[GGA-PBEsol] Zr3Ti3GaSb2 in P-62m, Hf dopant on a Ti site (Hf_Ti), 16.7% Hf doping: near-Fermi-level density of states (DOS, window half-width ≈ 0.4 eV) = 0.584 states/eV per atom
[r2SCAN+rVV10] Sc4PSe2S in P2/m, neutral vacant Se site (Va_Se) (site 2 of 2), 32 atoms per supercell: near-Fermi-level density of states (DOS, window half-width ≈ 0.4 eV) = 0.455 states/eV per atom
[MS1] L12 Ni3Fe in Pm-3m: near-Fermi-level density of states (DOS, window half-width ≈ 0.4 eV) = 0.650 states/eV per atom, spin polarization P close to the Fermi level = -61.65 %, largest local magnetic moment (spin contribution) = 3.088 μB; vs measured: ordered moment 2.99 μB (Cu3Au type, for Fe, ordered state)
[r2SCAN+SOC] Ta3W3Mo2 in P-1, neutral Mo antisite on the Ta site (Mo_Ta) (next to 2 Mo and 6 W), 32 atoms per supercell: near-Fermi-level density of states (DOS, window half-width ≈ 0.4 eV) = 0.468 states/eV per atom
[r²SCAN] LaTaGe in P4/nmm, Ga dopant on a Ge site (Ga_Ge), 1 of 8 replaced: near-Fermi-level density of states (DOS, window half-width ≈ 0.4 eV) = 0.721 states/eV per atom
[r²SCAN] Sn2AsTe in R-3m, Se dopant on a Te site (Se_Te), 1 of 7 replaced: near-Fermi-level density of states (DOS, window half-width ≈ 0.4 eV) = 0.438 states/eV per atom
[HSE] Pd2AuZn in P4/mmm, neutral Au-on-Zn antisite, 32-atom cell: near-Fermi-level density of states (DOS, window half-width ≈ 0.4 eV) = 0.196 states/eV per atom
[GGA-PBEsol] CrPd6In in P4/mmm, neutral In antisite on the Cr site (In_Cr), 32 atoms per supercell: near-Fermi-level density of states (DOS, window half-width ≈ 0.4 eV) = 0.890 states/eV per atom, spin polarization P close to the Fermi level = 9.98 %, total magnetic moment per cell = 2.857 μB, largest local magnetic moment (spin contribution) = 2.794 μB
[LDA] RuCoNi2Si8 in Fmmm, Zn dopant on a Ni site (Zn_Ni), 1 of 4 replaced: near-Fermi-level density of states (DOS, window half-width ≈ 0.4 eV) = 0.254 states/eV per atom
[HSE] SrCo3B2 in P6/mmm, neutral vacant Sr site (Va_Sr), 36 atoms per supercell: near-Fermi-level density of states (DOS, window half-width ≈ 0.4 eV) = 0.187 states/eV per atom
[r2SCAN+SOC] SrMg2Ag9 in R-3m, neutral vacant Sr site (Va_Sr), 48 atoms per supercell: near-Fermi-level density of states (DOS, window half-width ≈ 0.4 eV) = 0.302 states/eV per atom
[TM] AgSn2Sb3 in Cc, In dopant on a Sn site (In_Sn) (site 2 of 2), 1 of 12 replaced: near-Fermi-level density of states (DOS, window half-width ≈ 0.4 eV) = 0.211 states/eV per atom
[HSE] Sn5BiSe6 in C2/m: near-Fermi-level density of states (DOS, window half-width ≈ 0.4 eV) = 0.284 states/eV per atom
[mBEEF] La6Ge3I5 in P-1: near-Fermi-level density of states (DOS, window half-width ≈ 0.4 eV) = 0.264 states/eV per atom
[HSE] Ca2Zn4GeSi3 in P-4m2, neutral vacant Ca site (Va_Ca), 30 atoms per supercell: near-Fermi-level density of states (DOS, window half-width ≈ 0.4 eV) = 0.188 states/eV per atom
[PBEsol+SOC] Ba2UCoO6 in Fm-3m (remark: doubtful): near-Fermi-level density of states (DOS, window half-width ≈ 0.4 eV) = 0.512 states/eV per atom
[r²SCAN] Co14AuNi12 in I4/mmm: near-Fermi-level density of states (DOS, window half-width ≈ 0.4 eV) = 0.907 states/eV per atom, spin polarization P close to the Fermi level = -70.49 %, largest local magnetic moment (spin contribution) = 1.986 μB
[GGA-PBEsol] Al2NP in P-4m2 (remark: doubtful: the average over energy may be far from the value at the Fermi level itself, and can even change the other way): near-Fermi-level density of states (DOS, window half-width ≈ 0.4 eV) = 0.156 states/eV per atom
[GGA-PBEsol] IrCuB in Fdd2, neutral Cu self-interstitial (Cu_i), 24 atoms per supercell: near-Fermi-level density of states (DOS, window half-width ≈ 0.4 eV) = 0.254 states/eV per atom
[HSE] Ti2NbVSi4 in Pmmm, Pb dopant on a Ti site (Pb_Ti) (next to 4 Nb and 8 Si), 12.5% Pb doping: near-Fermi-level density of states (DOS, window half-width ≈ 0.4 eV) = 0.373 states/eV per atom
[r2SCAN+rVV10] MnPt4PdAs in P4/mmm, neutral Pd vacancy, 28-atom cell: near-Fermi-level density of states (DOS, window half-width ≈ 0.4 eV) = 0.360 states/eV per atom, spin polarization P close to the Fermi level = 23.23 %, total magnetic moment per cell = 18.45 μB, largest local magnetic moment (spin contribution) = 4.252 μB
[GGA-PBEsol] TaVW4 in P4/mmm, neutral Ta antisite on the vanadium site (Ta_V), 24 atoms per supercell: near-Fermi-level density of states (DOS, window half-width ≈ 0.4 eV) = 0.454 states/eV per atom
[HISS] Ca2Ni4AlSi3 in C222 (remark: doubtful: it relaxed to a cell whose proportions differ from the given one's by over 8%): near-Fermi-level density of states (DOS, window half-width ≈ 0.4 eV) = 0.390 states/eV per atom
[LDA] Hf4TaSSe9 in P1: near-Fermi-level density of states (DOS, window half-width ≈ 0.4 eV) = 0.276 states/eV per atom
[r2SCAN+D3(BJ)-ATM] Fr2KCdF6 in I4/m, S dopant on a F site (S_F) (site 1 of 2), 1 of 18 replaced (remark: doubtful: the average over energy may be far from the value at the Fermi level itself, and can even change the other way): near-Fermi-level density of states (DOS, window half-width ≈ 0.4 eV) = 0.582 states/eV per atom
[optPBE-vdW] delta-Sb2Te (remark: doubtful): near-Fermi-level density of states (DOS, window half-width ≈ 0.4 eV) = 0.160 states/eV per atom
[MGGAC] Ni5GaSe8 in I-4m2, neutral Ni interstitial, 28-atom cell: near-Fermi-level density of states (DOS, window half-width ≈ 0.4 eV) = 0.638 states/eV per atom
[r²SCAN] CeNi4B in P6/mmm, neutral vacant B site (Va_B), 36 atoms per supercell: near-Fermi-level density of states (DOS, window half-width ≈ 0.4 eV) = 1.193 states/eV per atom
[HISS+SOC] TaSi2 in P3112, Rh substituting for Si, 1 in 18: near-Fermi-level density of states (DOS, window half-width ≈ 0.4 eV) = 0.264 states/eV per atom
[BEEF-vdW] Ni3GeS2Se2 in C2, Au dopant on a Ni site (Au_Ni) (site 2 of 2), 1 of 12 replaced: near-Fermi-level density of states (DOS, window half-width ≈ 0.4 eV) = 0.780 states/eV per atom
[LDA] Sr2Pd3ZnGa4 in P-4m2: near-Fermi-level density of states (DOS, window half-width ≈ 0.4 eV) = 0.513 states/eV per atom
[GGA-PBEsol] Pt5Cu4 in P1, Au dopant on a Cu site (Au_Cu) (site 1 of 4), 1 of 16 replaced: near-Fermi-level density of states (DOS, window half-width ≈ 0.4 eV) = 0.824 states/eV per atom